{"compound": "TaIr contact on CdSe(000-1)", "method": "DFT (r2SCAN)", "interface energy [J/m²]": 0.84}
{"compound": "BaHCl(001) (P4/nmm) on a MgSe2(100) (Pa-3) substrate", "method": "r2SCAN+rVV10", "work of separation [J/m²]": 0.68, "shortest distance across [Å]": 2.67, "interface dipole [eV]": -1.45}
{"compound": "Mo(110)/Y2SiO5(−111) interface", "method": "r2SCAN+rVV10", "spacing [Å]": 1.47}
{"compound": "In(101)/MgWO4(−111) interface", "method": "r2SCAN+rVV10", "remark": "this method failed a lab check: a work of adhesion's change between two substrates", "work of separation [J/m²]": 0.43, "work of adhesion (at most twice the metal's surface energy) [J/m²]": 0.43, "contact angle [degrees]": 100}
{"compound": "largely disordered AlPd on amorphous Al2O3 with 7 O/nm² between them", "method": "DFT (r2SCAN)", "remark": "a learned potential made the glass", "work function of the parted electrode [eV]": 4.990}
{"compound": "Al0.25Ga0.75P/AlP on Al0.25Ga0.75P(001)", "method": "HSE06 + SOC", "electron barrier from the first layer into the second [eV]": -0.471, "hole barrier from the first layer into the second [eV]": 0.447, "computed first layer's gap [eV]": 2.239, "computed second layer's gap [eV]": 2.216}
{"compound": "Ta(110) (Im-3m) on a NbAs2(20-1) (C2/m) substrate", "method": "r2SCAN+rVV10", "work of separation [J/m²]": 4.67, "shortest distance across [Å]": 2.61, "contact potential [eV]": -0.11}
{"compound": "InGaAs2(112) (P-4m2) [zincblende (110)]/AgInSe2(110) (I-42d) heterojunction, fit 2", "method": "r2SCAN+rVV10 with HSE06 band edges", "remark": "not checked against measurements", "valence offset (film less substrate) [eV]": 0.56, "conduction offset (film less substrate) [eV]": 0.24}
{"compound": "bilayer HfTe2", "method": "r2SCAN+rVV10", "normal stiffness [GPa/nm]": 52.5, "shear stiffness [GPa/nm]": 19.5, "gap between the layers' outermost nuclei [Å]": 3.288}
{"compound": "Mo2N(101) (I41/amd) on a LiNbO2(0001) (P63/mmc) substrate", "method": "r2SCAN+rVV10", "shortest distance across [Å]": 2.29, "interface dipole [eV]": 2.79}
{"compound": "ThP(100) (Fm-3m) on an YAg(100) (Pm-3m) substrate", "method": "r2SCAN+rVV10", "work of separation [J/m²]": 1.72, "shortest distance across [Å]": 2.75, "contact potential [eV]": -0.37}
{"compound": "MgO(100) (Fm-3m) on a TiN(100) (Fm-3m) substrate", "method": "r2SCAN+rVV10", "remark": "this method missed its lab check", "electronic permittivity of the film along the normal": 3.02}
{"compound": "LaxBi1−xScO3 (x = 0.5)/KTaxSb1−xO3 (x = 0.25) interface on a (001) La0.5Bi0.5ScO3 substrate", "method": "a dielectric-dependent hybrid + SOC", "remark": "this method failed a lab check: barrier for electrons", "electron barrier from the first layer into the second [eV]": -2.534}
{"compound": "Si2N2O(110) (Cmc21)/AlF3(01-12) (R-3c) heterojunction", "method": "r2SCAN+rVV10 with HSE06 band edges", "valence offset (film less substrate) [eV]": 7.98, "conduction offset (film less substrate) [eV]": 3.88}
{"compound": "Ga_Si substitutional impurity at the TiSi(001)∥Si(111) interface", "system": "1.95 × 10¹⁴ atoms per square centimeter", "method": "hybrid DFT (HSE06)", "remark": "an idealized interface; the same calculation in r2SCAN failed its lab check", "shift of the electron barrier (doped less clean) [eV]": 0.45}
{"compound": "Ag2ZnSiS4(010) (Pc) on a Cu2CdGeS4(010) (Pmn21) substrate", "method": "r2SCAN+rVV10", "work of separation [J/m²]": 0.76, "shortest distance across [Å]": 2.29, "interface dipole [eV]": 0.42}
{"compound": "GaN/AlxGa1−xN (x = 0.5625) interface on a (0001) GaN substrate", "method": "HSE06 + SOC", "electron barrier from the first layer into the second [eV]": 0.648, "computed first layer's gap [eV]": 3.223, "computed second layer's gap [eV]": 4.217}
{"compound": "Pd in place of Ni at the interface of NiSi2(110) on Si(110)", "system": "0.8×10¹⁴ per cm²", "method": "DFT (r2SCAN)", "remark": "another sort of site lies lower; an idealized interface; this method failed its lab check", "segregation energy (from the interior of NiSi2) [eV]": -0.30, "shift of the electron barrier (doped less clean) [eV]": 0.01}
{"compound": "P4/mmm TiAl(110) on Fm-3m Co2MnSi(110)", "method": "r2SCAN+rVV10", "work of separation [J/m²]": 3.70, "shortest distance across [Å]": 2.44, "contact potential [eV]": -0.61}
{"compound": "YGa on β-Ga2O3(001)", "method": "r2SCAN with HSE06 band edges", "remark": "this method failed its lab check", "electron barrier [eV]": -0.03, "hole barrier [eV]": 4.22}
{"compound": "P_Ge or P_Si substitutional defect at the CoSi2(001)/Si0.5Ge0.5(001) interface", "system": "1.62 × 10¹⁴ atoms per square centimeter", "method": "DFT (r2SCAN)", "remark": "the contact is strongly strained; an idealized interface; this method failed its lab check", "energy relative to the main interface site (in place of Si, in the interior of Si0.5Ge0.5) [eV]": 1.19, "energy relative to the main interface site (in place of Ge, in the interior of Si0.5Ge0.5) [eV]": 1.10, "energy relative to the main interface site (in place of Ge, in the seventh atomic layer of Si0.5Ge0.5) [eV]": 1.05, "energy relative to the main interface site (in place of Si, in the third atomic layer of Si0.5Ge0.5) [eV]": 0.82, "energy relative to the main interface site (in place of Si, in the first atomic layer of Si0.5Ge0.5) [eV]": 0.33, "energy relative to the main interface site (in place of Ge, in the first atomic layer of Si0.5Ge0.5) [eV]": 0.26}
{"compound": "CoAl(110) (Pm-3m) on an AlP(110) (F-43m) substrate", "method": "r2SCAN+rVV10", "shortest distance across [Å]": 2.24, "interface dipole [eV]": 0.71}
{"compound": "YSe(100) (Fm-3m) on a Ti5Al2C3(0001) (R-3m) substrate", "method": "r2SCAN+rVV10", "work of separation [J/m²]": 2.12, "shortest distance across [Å]": 2.63, "contact potential [eV]": -2.08}
{"compound": "WC contact on β-Ga2O3(-201)", "method": "DFT (r2SCAN)", "interface energy [J/m²]": 0.45}